Simulation summary

| compound | symmetry | method | result |
|---|---|---|---|
| Na4Sc3NpS8 | R-3m | DFT (r2SCAN) | ΔE to next VB (same spin) 0.00 eV |
| Tl3Mn2PaTe6 | C2/m | r2SCAN+rVV10 | ΔE to next VB (same spin) 0.19 eV |
| FePdSbO6 | P-31c | r2SCAN+U | ΔE to next VB (same spin) 0.06 eV |
| KCoUSe3 | Cmcm | r2SCAN+rVV10 | ΔE to next VB (same spin) 0.00 eV |
| Tl3La2USe6 | C2/m | r2SCAN+rVV10 | ΔE to next VB (same spin) 0.00 eV |
| RbGaPaBr6 | P-31c | r2SCAN+rVV10 | ΔE to next VB (same spin) 0.00 eV; depth of the opposite-spin valence-band top below the VBM 1.44 eV |
| CuCdZnF6 | P-31c | DFT (r2SCAN) | ΔE to next VB (same spin) 0.69 eV |
| Cs3Ag2O4 | Cmcm | DFT (r2SCAN) | ΔE to next VB (same spin) 0.69 eV |
| SrMnS2 | Cmcm | DFT (r2SCAN) | ΔE to next VB (same spin) 0.05 eV |
| CsMo2O3(PO4)2 | P21/c | r2SCAN+U | ΔE to next VB (same spin) 0.00 eV |
| MnTiF6 | Fm-3m | r2SCAN+U | ΔE to next VB (same spin) 0.01 eV |
| Na4Sc3VO8 | R-3m | r2SCAN+U | ΔE to next VB (same spin) 0.00 eV |
| KHg2RuCl8 | P-1 | r2SCAN+rVV10 | ΔE to next VB (same spin) 0.04 eV |
| Ba2CoNbO6 | I4/mmm | r2SCAN+U | ΔE to next VB (same spin) 0.00 eV |
| Li6TiI8 | R-3m | r2SCAN+U+rVV10 | ΔE to next VB (same spin) 0.00 eV |
| Li2AgSiF8 | Cmmm | DFT (r2SCAN) | ΔE to next VB (same spin) 0.37 eV |
| K2NpW3O12 | R-3m | DFT (r2SCAN) | ΔE to next VB (same spin) 0.02 eV |
| BaCoOS | Cmcm | DFT (r2SCAN) | ΔE to next VB (same spin) 0.07 eV |
| Bi3Mn2O7 | P21 | r2SCAN+U | ΔE to next VB (same spin) 0.05 eV |
| TlBa2PrCu2O7 | P4/mmm | DFT (r2SCAN) | ΔE to next VB (same spin) 0.00 eV |
| Cs4As3 | Cmcm | r2SCAN+rVV10 | ΔE to next VB (same spin) 0.00 eV |